Q: What does PBE0-D3(BJ)//ωB97X-D3(BJ) give for dissociative ionization of gaseous RuOCl4 into RuCl4 + O⁺ + 2 e⁻ by electron impact (remark: not checked against measurements; a ground state's spin is unsure)?
A: The thermochemical threshold energy at 0 K is 16.91 eV.

Q: What does ωB97M-V//ωB97X-D3(BJ) give for the polar dissociation of an isolated AuCl(CO) molecule to AuCl⁻ and CO⁺ by electron impact (remark: not checked against measurements)?
A: The thermochemical threshold energy at 0 K is 14.34 eV.

Task: estimate the r²SCAN-D4//ωB97X-D3(BJ) result for the reaction C$_2$H$_3$Cl(g) + e⁻ → CH$_2$CCl⁻(g) + H(g) (parent molecule: chloroethylene) (remark: not checked against measurements).
Answer: thermochemical threshold energy at 0 K 2.88 eV

Q: What does PBE0-D3(BJ)//ωB97X-D3(BJ) give for the gas-phase dissociative electron attachment e⁻ + CH2FCH=CH2 → allyl + F⁻ (parent molecule: 3-fluoropropene, allyl: allyl radical) (remark: not checked against measurements)?
A: The thermochemical threshold energy at 0 K is 0.78 eV.